Crystal, Functional, Remark, Effective work function (EWF) [eV]
"a-Al2O3 with a crystalline NiRu metal gate, with 2 interfacial O atoms per nm²", r2SCAN, a learned potential made the glass; this method failed its lab check, 5.104
"a-ZrO2 with a crystalline Mo3WC4 metal gate, with 4.5 interfacial O atoms per nm²", r2SCAN, a learned potential made the glass; this method failed its lab check, 4.318